Calculated properties

Q: What does HSE06 give for YTe in P4/nmm?
A: The bandgap calculated with spin–orbit coupling (SOC) is 0.00 eV.
Measurements on YTe (Fm-3m) find a band gap of 0 eV (a metal, no gap).